DFT-HSE06 run on rutile (titanium dioxide), Ru-on-Ti substitution, charge 0, spin 1, about D2h symmetry, nucleus: Ti with 6 O at 1.91 to 1.99 Å, 2.93 Å from the atom with the most spin, mean of 2 alike (remark: hardly checked against measurements for such a metal) finished: smallest-magnitude principal value of the ⁴⁷Ti hyperfine tensor = -0.06 MHz, intermediate-magnitude principal value of the ⁴⁷Ti hyperfine tensor = 0.39 MHz, ⁴⁷Ti hyperfine matrix eigenvalue with the largest absolute value = 0.55 MHz, core-polarization contribution to the ⁴⁷Ti isotropic hyperfine coupling = -0.07 MHz
DFT-HSE06 run on wurtzite aluminum nitride, Sc-on-Al substitution neighboring a Ti-on-Al substitution, charge -1, spin 1, about Cs symmetry, nucleus: Ti with 4 N at 2.03 to 2.22 Å, part of the defect and with the most spin (remark: transition-metal guests' couplings missed their lab check; much of the isotropic part may be the PAW potential's error; the orbital term is left out, and may be large) finished: smallest-magnitude principal value of the ⁴⁷Ti hyperfine tensor = 14.3 MHz, intermediate-magnitude principal value of the ⁴⁷Ti hyperfine tensor = 28.1 MHz, ⁴⁷Ti hyperfine matrix eigenvalue with the largest absolute value = 29.5 MHz, core-polarization contribution to the ⁴⁷Ti isotropic hyperfine coupling = 40.2 MHz
DFT-HSE06 run on tetragonal strontium titanate (I4/mcm, No. 140), Co-on-Ti substitution, charge +1, spin 1, about C1 symmetry, nucleus: Ti with 6 O at 1.84 to 2.11 Å, 3.96 Å from the atom with the most spin (remark: hardly checked against measurements for such a metal; a lower, rearranged state exists; some of the distortion may be the host's own) finished: smallest-magnitude principal value of the ⁴⁷Ti hyperfine tensor = -0.27 MHz, intermediate-magnitude principal value of the ⁴⁷Ti hyperfine tensor = -0.29 MHz, ⁴⁷Ti hyperfine matrix eigenvalue with the largest absolute value = 1.00 MHz, core-polarization contribution to the ⁴⁷Ti isotropic hyperfine coupling = 0.04 MHz
DFT-HSE06 run on monoclinic HfO2 (P21/c), Si on Hf's site next to Ti on Hf's site, charge -1, spin 1/2, about C1 symmetry, nucleus: Ti with 7 O at 2.01 to 2.33 Å and 1 Si at 2.83 Å, part of the defect and with the most spin (remark: transition-metal guests' couplings missed their lab check; much of the isotropic part may be the PAW potential's error; the orbital term is left out, and may be large) finished: smallest-magnitude principal value of the ⁴⁷Ti hyperfine tensor = 15.5 MHz, intermediate-magnitude principal value of the ⁴⁷Ti hyperfine tensor = 42.2 MHz, ⁴⁷Ti hyperfine matrix eigenvalue with the largest absolute value = 78.1 MHz, core-polarization contribution to the ⁴⁷Ti isotropic hyperfine coupling = 61.3 MHz